HfPtNi₄ (No. 216), Cu incorporated on the Pt sublattice (CuPt), 1 in 4 | r2SCAN | lattice constant a: 6.685 Å | average nearest-neighbor distance at the 16-coordinate dopant site: 2.788 Å | ΔV/V (per-atom volumes): -0.588 %
TaW₃Mo₄Ru₄Pt₄ (No. 71) | HISS | theoretical VBM–CBM gap: 0.00 eV
RuIr₂Cu₂Al₄ (No. 5), Mn incorporated on the Ru sublattice (MnRu), 1 in 4 | HISS | electronic density of states near the Fermi level (within about 0.4 eV): 0.363 states/eV per atom | spin polarisation of the electronic states near the Fermi level: -5.70 % | total spin magnetic moment of the cell: 6.862 μ_B | largest single-site spin moment (m_max): 3.834 μ_B
MnSb4Se7 (C2/m), neutral Se vacancy (next to 1 Mn and 3 Sb), 36-atom cell | TM (remark: not the ground state) | total spin magnetic moment of the cell: 14.99 μ_B | largest single-site spin moment (m_max): 4.297 μ_B
La₂GeS₅ (No. 55), (100) facet, 7.7 Å film | r2SCAN | average nearest-neighbor distance ⟨dNN⟩: 2.575 Å | slab thickness between the outermost nuclei: 6.453 Å | shortest interatomic distance: 2.271 Å
Sc₅SeS₅ (No. 12), (100) facet, 5.5 Å film | r2SCAN+SOC (remark: doubtful: it includes the strain energy of another functional's geometry) | specific surface energy: 1.64 J/m^2
NaSO₂Br (No. 11), (010) facet, 8.2 Å film | HSE06 | ionization potential: 7.18 eV
Nb₄Pd₅ (No. 139) | r2SCAN-L | electronic density of states near the Fermi level (within about 0.4 eV): 0.835 states/eV per atom
TlO₄Br (No. 62) | r2SCAN | lattice constant a: 9.160 Å | length of lattice vector b: 6.061 Å | c-axis lattice parameter: 7.637 Å
InGa₃N₂Sb₂ (No. 8) | r2SCAN | E_form: -0.01 eV per atom
Ca₃GeS₄ (No. 25), Te incorporated on the S sublattice (TeS) (next to 2 Ca and 4 Ge), 1 in 16 | HSE06 (remark: doubtful: it includes the strain energy of another functional's geometry) | substitution energy E_sub: 0.77 eV
zinc nitride (Zn₃N₂) (No. 206) | BEEF-vdW | theoretical occupied-unoccupied gap: 0.000 eV